Calculations on cubic LaSe (100) on a cubic TiPtSn (100) substrate with r²SCAN+rVV10 (remark: this method failed a lab check: work of separation) yield a work of separation of 1.77 J/m². Calculations on tetragonal Hf5Te4 (100) on a cubic CdS (110) substrate with r²SCAN+rVV10 (remark: this method failed a lab check: work of separation) yield a work of separation of 0.523 J/m². With r²SCAN+rVV10, we obtain for hexagonal MoS2 (0001) on a tetragonal Bi2OS2 (001) substrate a work of separation of 0.374 J/m², a shortest distance across of 3.55 Å and an interface dipole of 0.0890 eV. With r²SCAN+rVV10, we obtain for fcc Rh (100) on a tetragonal BaCu2O2 (001) substrate (remark: this method failed a lab check: work of separation) a work of separation of 1.79 J/m². Calculations on orthorhombic ScAlN2 (100) [wurtzite (11-20)] on a hexagonal WSe2 (0001) substrate with r²SCAN+rVV10 yield a work of separation of 0.506 J/m², a shortest distance across of 3.08 Å and an interface dipole of -0.558 eV. With r²SCAN+rVV10, we obtain for Ti5P2Te4 in bilayer form (remark: this method failed a lab check: work of separation) a work of separation of 0.377 J/m². Calculations on Pm-3m SrTiO3(110) on Fm-3m PbTe(110) with r²SCAN+rVV10 yield a work of separation of 0.421 J/m², a shortest distance across of 2.46 Å and an interface dipole of 0.00354 eV. Calculations on rhombohedral Sb2Te2Se (0001) on a monoclinic Bi2Se3O10 (100) substrate with r²SCAN+rVV10 yield a work of separation of 0.165 J/m², a shortest distance across of 3.31 Å and an interface dipole of -0.0503 eV. Calculations on cubic CdTe (110) on a cubic GaP (110) substrate with r²SCAN+rVV10 yield a work of separation of 0.561 J/m², a shortest distance across of 2.48 Å and an interface dipole of -0.517 eV. Calculations on SnSe (010) (Cmcm) on a monoclinic Ga2O3 (100) substrate with r²SCAN+rVV10 yield a work of separation of 0.560 J/m², a shortest distance across of 2.95 Å and an interface dipole of -0.685 eV. Calculations on apatite Ca5P3O12F (0001) on a cubic SiC2N4 (111) substrate with r²SCAN+rVV10 yield a work of separation of 0.867 J/m², a shortest distance across of 1.64 Å and an interface dipole of -0.835 eV. With r²SCAN+rVV10, we obtain for body-centered tetragonal In (110) on an orthorhombic AlTaO4 (010) substrate (remark: this method failed a lab check: work of separation) a work of separation of 0.564 J/m². Calculations on Pnma Zr3N4(100) on P63mc ZnO(10-10) with r²SCAN+rVV10 yield a work of separation of 2.31 J/m², a shortest distance across of 2.00 Å and an interface dipole of -0.667 eV. With r²SCAN+rVV10, we obtain for MoSi2-type TaNi2 (001) on a rhombohedral BaNiF6 (10-10) substrate (remark: this method failed a lab check: work of separation) a work of separation of 1.96 J/m². With r²SCAN+rVV10, we obtain for Fm-3m LaSe(100) on Fm-3m TiN(100) a work of separation of 1.19 J/m², a shortest distance across of 2.65 Å and a contact potential of -0.417 eV. With r²SCAN+rVV10, we obtain for rutile RuO2 (110) on an orthorhombic PtSi (101) substrate a work of separation of 2.31 J/m², a shortest distance across of 1.67 Å and a contact potential of 0.734 eV. Calculations on hexagonal YB2 (11-20) on a hexagonal CdSe (10-10) substrate with r²SCAN+rVV10 (remark: this method failed a lab check: work of separation) yield a work of separation of 1.50 J/m². Calculations on fcc Al (100) on a trigonal Pr2O2Se (01-11) substrate with r²SCAN+rVV10 (remark: this method failed a lab check: work of separation) yield a work of separation of 0.888 J/m². Calculations on orthorhombic CaTi2O4 (001) on a rhombohedral HgIn (01-12) substrate with r²SCAN+rVV10 yield a work of separation of 1.41 J/m², a shortest distance across of 3.15 Å and a contact potential of -0.958 eV. Calculations on hexagonal MoSe2 (0001) on an α-CdP2 (110) substrate with r²SCAN+rVV10 yield a work of separation of 0.364 J/m², a shortest distance across of 2.93 Å and an interface dipole of -0.110 eV. Calculations on Pbam PbZrO3(001) on I-4 Cu2ZnSnSe4(100) with r²SCAN+rVV10 yield a work of separation of 0.528 J/m², a shortest distance across of 1.84 Å and an interface dipole of -0.764 eV. With r²SCAN+rVV10, we obtain for hexagonal Zn (0001) on a trigonal La2O3 (0001) substrate (remark: this method failed a lab check: work of separation) a work of separation of 0.705 J/m². Calculations on I4/mmm Ca2ZnN2(001) on Cmcm CaSO4(010) with r²SCAN+rVV10 yield a work of separation of 0.590 J/m², a shortest distance across of 2.42 Å and an interface dipole of -0.790 eV. Calculations on bilayer As with r²SCAN+rVV10 yield a work of separation of 0.211 J/m², a shear stiffness of 10.1 GPa/nm and a gap between the layers' outermost nuclei of 3.37 Å. With r²SCAN+rVV10, we obtain for Pmmn RuB2(100) on P63/mmc Ru(0001) a work of separation of 4.60 J/m², a shortest distance across of 2.10 Å and a contact potential of 0.0265 eV. Calculations on cubic KZnF3 (110) on a fluorite ThO2 (110) substrate with r²SCAN+rVV10 yield a work of separation of 0.910 J/m², a shortest distance across of 2.46 Å and an interface dipole of 1.59 eV. Calculations on hexagonal Nb2GaC (0001) on a rhombohedral Ti8C5 (0001) substrate with r²SCAN+rVV10 yield a work of separation of 6.05 J/m², a shortest distance across of 2.19 Å and a contact potential of -0.0805 eV. With r²SCAN+rVV10, we obtain for scheelite-type ZrGeO4 (112) on a hexagonal MoTe2 (0001) substrate a work of separation of 0.440 J/m², a shortest distance across of 3.06 Å and an interface dipole of 0.368 eV. Calculations on rhombohedral Ba3W2O9 (11-23) on a β-Lu2Si2O7 (010) substrate with r²SCAN+rVV10 yield a work of separation of 1.24 J/m², a shortest distance across of 2.01 Å and an interface dipole of 0.529 eV. With r²SCAN+rVV10, we obtain for orthorhombic SrGd2O4 (100) on a hexagonal MoSe2 (0001) substrate a work of separation of 0.406 J/m², a shortest distance across of 3.21 Å and an interface dipole of -0.528 eV. With r²SCAN+rVV10, we obtain for Cr (110) on WC-terminated W2C (110) (ζ-Fe2N structure) a work of separation of 4.35 J/m², a work of adhesion (at most twice the metal's surface energy) of 4.35 J/m² and a spacing of 1.47 Å. With r²SCAN+rVV10, we obtain for I4/mmm In(001) on P63/mmc AuSn(10-11) a work of separation of 1.46 J/m², a shortest distance across of 2.74 Å and a contact potential of -0.519 eV.